Formula & Space group & Theory & Remark & Result \\
\hline
PdRh2S4 & Fd-3m, #227 & r²SCAN & - & wavelength (dip in reflectance) 520 nm; reflectance (dip in reflectance) 40 % \\
MgAg4Zn4 & I4/mmm, #139 & r²SCAN & metallic, and in good metals electrons carry most of the heat & electronic thermal conductivity by Wiedemann Franz at 300 K 120 W/(m K); bulk over shear modulus 3.84; longitudinal sound speed 3.90 km/s; transverse sound speed 1.71 km/s; mean sound speed 1.93 km/s; Debye temperature 229 K; minimum lattice thermal conductivity 0.64 W/(m K) \\
AcIrAsO & P4/nmm, #129 & r²SCAN & - & formation energy -2.01 eV/atom \\
LiBaBiSe3 & P21/m, #11 & r²SCAN+rVV10 & - & electron mass (along b) 0.15 m_e; electron mass (along a) 0.45 m_e; electron mass (normal to the ab plane) 25 m_e \\
C2H10AlN & P21/c & r²SCAN+rVV10 & - & mean Bader charge (N) -1.28 e; mean Bader charge (H) -0.16 e; mean Bader charge (Al) 2.35 e; mean Bader charge (C) 0.29 e \\
CsRbGeS3 & C2/m, #12 & r²SCAN+rVV10 & - & electron density of states mass 1.5 m_e; effective density of conduction states at 300 K 4.6e+19 per cm³; distance to the next conduction band 0.67 eV; hole mass 3.9 m_e; hole density of states mass 3.8 m_e; effective density of valence states at 300 K 1.9e+20 per cm³ \\
V4Cr3Pt & P4/mmm, #123 & r²SCAN & - & permittivity at 633 nm (ε1) 10; permittivity at 633 nm (ε2) 27 \\
Rb5OsO6 & C2/m, #12 & r²SCAN & - & magnetisation 0.051 T \\
TlMgBr2Cl & P4/mmm, #123 & r²SCAN+rVV10 & - & nearest neighbours (Mg–Cl) 2.43 Å; nearest neighbours (Mg–Br) 2.65 Å; nearest neighbours (Tl–Br) 3.59 Å \\
Nd7Pt3 & P63mc & r²SCAN & - & absorption of a small sphere in water (400 to 700 nm) 23 μm²/μm³; absorption of a small sphere in water (700 to 1350 nm) 5.0 μm²/μm³ \\
Rb2BeSiO4 & Fddd, #70 & r²SCAN & - & hole mass (along a) 1.8 m_e; hole mass (along b) 8.9 m_e \\
AgCu5F12 & P-1, #2 & r²SCAN+U & - & mean Bader charge (Ag) 1.29 e; mean Bader charge (Cu) 1.45 e; mean Bader charge (F) -0.71 e \\
Ca2Ti7O16 & R-3, #148 & r²SCAN shifted to the HSE06 gap & - & refractive index at 589 nm (across c) 2.38; refractive index at 589 nm (along c) 2.48 \\
Zr2MnGe2 & P4/mbm, #127 & r²SCAN & - & mean interband ε2 from 800 to 2500 nm 29 \\
Rb3Sc2UTe6 & C2/m, #12 & r²SCAN+rVV10 & - & mean electron effective mass 0.61 m_e \\
LiHgCdF6 & P312 & r²SCAN & - & nearest neighbours (Li–F) 2.06 Å; nearest neighbours (Cd–F) 2.19 Å; nearest neighbours (Hg–F) 2.20 Å \\